Calculated properties

Compound; Symmetry; Functional; Result
Ta₄MnNi; I422; r2SCAN; "absolute value of the spin moment μS at the Mn site (SOC included) 2.06 μB; total spin moment (SOC included) 1.46 μB per formula unit"
Ta₄CrFe₃; P4/mmm; r2SCAN; "absolute value of the spin moment μS at the Cr site (SOC included) 0.75 μB; total spin moment (SOC included) 2.22 μB per formula unit"
FrFeVF₆; Imma; r²SCAN+U; "absolute value of the spin moment μS at the Fe site (SOC included) 3.44 μB; absolute value of the spin moment μS at the V site (SOC included) 1.53 μB"
Pd₃PtAg; C2/m; r2SCAN; "absolute value of the spin moment μS at the Pd site (SOC included) 0.22 μB; absolute value of the spin moment μS at the Pt site (SOC included) 0.27 μB; total spin moment (SOC included) 0.89 μB per formula unit"
UNpGa; P-1; r2SCAN; absolute value of the spin moment μS at the Np site (SOC included) 2.00 μB
LaCrTe₃; Pnma; r²SCAN+rVV10; absolute value of the spin moment μS at the Cr site (SOC included) 3.21 μB
RbAgPuTeSe₂; P2₁/m; r²SCAN+rVV10; "absolute value of the spin moment μS at the Pu site (SOC included) 4.17 μB; total spin moment (SOC included) 4.04 μB per formula unit"
NpH₂F₄; P2/m; r²SCAN+rVV10; "absolute value of the spin moment μS at the Np site (SOC included) 2.47 μB; total spin moment (SOC included) 2.87 μB per formula unit"